Calculated properties

r2SCAN on HSE06 geometries predicts that F on N's site next to F on N's site in wurtzite GaN (P63mc) (charge +1, spin 1/2, about C1 symmetry, nucleus: Ga with 4 N at 1.94 to 1.95 Å, 3.2 Å from the atom with the most spin) (remark: this charge is never the stable one; the isotropic part lacks core polarization; in a test radical the isotropic part was over 25% off the all-electron value) has a ⁶⁹Ga isotropic hyperfine coupling of 69.6 MHz and an anisotropic part (A∥ − a_iso)/2 of the ⁶⁹Ga hyperfine interaction of 4.73 MHz.

DD-PBE0 on HSE06 geometries gives a nearest-neighbor Sn_Ga–Zn_Ga pair in monoclinic gallium oxide (charge +1, spin 1/2, on the Ga site with 4 O at a mean 1.84 Å and the Ga site with 6 O at a mean 2.00 Å, about Cs symmetry, nucleus: Ga with 4 O at 1.83 to 1.87 Å, 4.44 Å from the atom with the most spin, mean of 2 alike) (remark: the isotropic part lacks core polarization) a ⁶⁹Ga isotropic hyperfine coupling of -2.90 MHz and an anisotropic part (A∥ − a_iso)/2 of the ⁶⁹Ga hyperfine interaction of 0.75 MHz.

PBEsol on HSE06 geometries predicts that Fe_i in ZB gallium arsenide (charge +2, spin 2, about C3v symmetry, nucleus: Ga with 4 As at 2.44 to 2.51 Å, 5.12 Å from the atom with the most spin) (remark: the isotropic part lacks core polarization) has a ⁶⁹Ga isotropic hyperfine coupling of -21.8 MHz and an anisotropic part (A∥ − a_iso)/2 of the ⁶⁹Ga hyperfine interaction of -0.11 MHz.

HSE06 predicts that Hf on Ga's site in zinc-blende GaP (F-43m) (charge 0, spin 1/2, about D2 symmetry, nucleus: Ga with 4 P at 2.35 to 2.37 Å, 3.92 Å from the atom with the most spin, mean of 4 alike) (remark: the isotropic part lacks core polarization) has a ⁶⁹Ga isotropic hyperfine coupling of 217 MHz and an anisotropic part (A∥ − a_iso)/2 of the ⁶⁹Ga hyperfine interaction of 4.67 MHz.